First-principles data

r²SCAN+rVV10 shifted to the HSE06 gap run on InCuCsBr₆ [P1, #1] finished: calculated absorption onset energy minus bandgap = 0.03 eV, energy at which direct absorption first reaches 10 per micrometre = 2.35 eV, direct optical absorption coefficient α at λ = 589 nm = 8.4 per μm, theoretical maximum power conversion efficiency of a 0.5 μm thick solar cell from direct absorption = 22.6 %